At the DFT-PBEsol level, ordered Cd0.5Zn0.5Te in P4/mmm shows an elastic Debye temperature of 204.3 K. According to r2SCANh, Pb3SSeTe in Imm2 has a calculated band gap of 0.93 eV.